DFT results

| Crystal | Space group | System | Theory | Remark | Result |
|---|---|---|---|---|---|
| parallel bilayer of H-WTe2 on GaS in AbbA CaC stacking | - | stacking listed bottom to top, anions in uppercase, layers strained to a common in-plane lattice constant | r2SCAN+rVV10 | not checked against measurements | theoretical band gap 1.12 eV |
| HfZrO$_{4}$ | Cmmm, orthorhombic | Mg in an interstitial position ($\mathrm{Mg_{i}}$) | DD-RSH-CAM | a lower state may be missing; the carriers may be the host's own; this method missed its lab check | transition level below conduction band (+2/+1) 0.73 eV |
| Co replacing Ni at the (111) twin boundary in NiSi with the MnP structure | - | replacing the most tightly squeezed nickel atom, one solute atom for every 1.14 nm² | r²SCAN | not checked against measurements | segregation energy from a substitutional site in bulk NiSi (negative if bound) 0.05 eV |
| HNMe2 adsorbed on bare amorphous HfO2 | - | coverage 0.84 per nm², intact | rev-vdW-DF2//r2SCAN+rVV10 | not checked against measurements; one small patch, and a learned potential made the glass | adsorption energy (negative if bound) -1.84 eV |
| aqueous oxidation of the Ge-Ge bond of Ge(OGeH3)2(GeH3)-GeH3 (a cluster model of germanium under its native oxide) by H2O2 | - | 1 M etchant, 3 extra explicit solvent waters, competing path to the lowest found, oxidation in multiple steps | r2SCAN-D4/SMD//B3LYP-D4 | this method missed its lab check; ωB97M-V's barriers for Ge and SiGe are far above those from measured etch rates | Gibbs energy barrier at 25 °C (largest rise from the reactants or any minimum reached first) 85.8 kJ/mol |
| rutile TiO2 with 2 Sc for Ti and 1 W for Ti in 16 formula units | - | lowest arrangement found, stress-free, space group Cm | r2SCAN+rVV10 | not checked against measurements; the rutile cell can't hold a distortion that may lower it | effective coordination number of W 6; largest displacement of W from its ideal site 0.05 Å; mean bond length of Sc 2.070 Å; shortest bond of Sc 2.032 Å; effective coordination number of Sc 6; largest displacement of Sc from its ideal site 0.03 Å |
| tetragonal P4mm PbTiO$_{3}$ (001) grown on a SrO-terminated SrRuO$_{3}$(001) bottom electrode and capped with an Ir(001) top electrode, in short circuit | - | film of 17 cation planes, TiO$_{2}$-terminated on both sides, cubic SrRuO$_{3}$ perovskite and fcc iridium adopting the film's in-plane lattice, abrupt single-domain model, polarized away from the top interface | PBEsol on r2SCAN+rVV10 geometries | the same calculation in HSE06 missed its lab check; carriers spilled into the film in r2SCAN+rVV10, so barriers and fields reflect a pinned band edge, not the interface | electron barrier (interface that the polarization points away from) 0.40 eV; electron barrier (interface that the polarization points toward) -0.34 eV; hole barrier (interface that the polarization points away from) 1.26 eV; hole barrier (interface that the polarization points toward) 2.00 eV |
| free-standing ($\bar{1}$11) slab of monoclinic (P21/c) Hf$_{0.5}$Zr$_{0.5}$O$_{2}$ with 6 cation layers | - | Hf and Zr in alternate planes, with 2 H2O taken up on each face, doped with 1 Ti for Hf per 44 Å² cell, dopants in the middle layers | r2SCAN on r2SCAN+rVV10 geometries | not checked against measurements; sensitive to the arrangement of H; its sign can depend on which middle layer the dopants took | change on doping in the vacuum-level step (face with the higher vacuum level before doping minus face with the lower vacuum level before doping) 0.11 eV |
| single hafnium atom substituted into the molybdenum lattice 1.4 Å beneath the (100) face | - | - | r2SCAN+rVV10 on rescaled rev-vdW-DF2 geometries | the same calculation in rev-vdW-DF2 missed its lab check on pure metals; run without spin, though it may be magnetic | substitution energy (Hf taken from solid Hf, Mo returned to solid Mo) -0.11 eV; segregation energy (from the like site 4.6 Å deep, negative if this site is favored) -0.06 eV |
| clean monoclinic ZrO$_{2}$($\bar{1}$11) slab | - | Si atom (in Cl2Si; bonded to 2 Cl, and to 2 O of the surface) of the adsorbed product of the step SiCl3* → SiCl2* + Cl* (earlier: Si2Cl6 dissociates at its bond to SiCl3; SiCl3 = trichlorosilyl), at a coverage of 0.75/nm² | HSE06 ΔSCF on r2SCAN+rVV10 geometries | not checked against measurements; the product may have lower forms | core-level Si 2p3/2 binding-energy shift (relative to Si bonded to 3 Cl and Si in gaseous Si2Cl6) -1.98 eV |
| unmodified rhodium (111) | - | ordered monolayer of the phosphonic acid C4H11O3P (R-PO(OH)2 → RPO3* + H2, R = butyl), 3.22 × 10¹⁴ molecules/cm², 1 per cell | r2SCAN+rVV10 on rev-vdW-DF2 geometries | this kind of calculation missed its lab check; such changes were mostly too negative | change in work function on coating -0.57 eV |
| SiO$_{2}$(101) (α-cristobalite, single SiOH: 4.9 nm⁻²) | - | C atom (in C2H6AlO; bonded to 3 H and Al) of the adsorbed product of the step O-AlMe2* + N2O → O-AlMe(OMe)* + N2 (earlier: AlMe3 monomer binds at O-H and loses Me as CH4), at a coverage of 0.61/nm² | HSE06 ΔSCF on r2SCAN+rVV10 geometries | not checked against measurements; the product may have lower forms | core-level C 1s binding-energy shift (relative to C bonded to 3 H and Al in gaseous AlMe3) -0.34 eV |
| beta-Ga2O3 | C2/m | Li on Ga's site next to a vacancy of O, on the Ga site with 6 O neighbours at a mean 2.00 Å and the O site with 3 Ga neighbours at a mean 1.87 Å, net spin 1 μB at charge -1 and 0 μB at charge -2, in a metastable form at charge -1 | r2SCAN + one-dimensional multiphonon theory with HSE06 coupling | one charge is never the lowest (negative U); the host also self-traps holes; from an extrapolated curve; other routes probably dominate; such values missed their lab check badly, and real capture can be far faster | direct multiphonon capture cross-section at 300 K (hole capture at charge -2) 8.7e-15 cm² |
| amorphous gallium-zinc oxide (2:1 Ga:Zn) | - | O atom (bonded to 3 Ga; 3.00 Å from the defect) at interstitial H (charge -1; as a hydroxyl; nearest metals Ga at 2.4 Å, Ga at 2.6 Å, Ga at 2.8 Å, Ga at 2.9 Å and Ga at 3.1 Å) | r²SCAN | such values missed their lab check; a learned potential made the glass; metals trap two of the electrons | quadrupole coupling C_Q of ¹⁷O 5.84 MHz; field-gradient asymmetry η 0.36 |
| amorphous indium-gallium oxide (3:1 In:Ga) | - | O vacancy with one H 2.6 Å away (charge 0; as H on metal; the missing O was bonded to 2 In and 1 Ga; the metals nearest to the vacant site are Ga at 1.9 Å, In at 2.3 Å, In at 2.3 Å, Ga at 3.0 Å and In at 3.4 Å) | LAK on r2SCAN geometries | not checked against measurements; a learned potential made the glass; this form is never the stable one in HSE06 | standard deviation of the whole ESR pattern from In, Ga and H hyperfine splittings 95.1 mT; standard deviation of the whole ESR pattern from In, Ga and H hyperfine splittings (without the nucleus that adds most) 22.5 mT; participation ratio of the spin (as a share of a cell of about 180 atoms) 0.031 |
| solid V(C5H5)2F | - | molecular crystal, space group P2/c, 4 formula units per primitive cell | rev-vdW-DF2 | this method missed its lab check on differences between like compounds; this functional's sublimation energies depend on the pseudopotentials | static sublimation energy (no vibrations) 105.9 kJ/mol; sublimation enthalpy at 298 K 99.5 kJ/mol; energy to separate the crystal into unrelaxed molecules 108.9 kJ/mol; energy change of a free molecule on relaxing from its shape in the crystal -3.0 kJ/mol |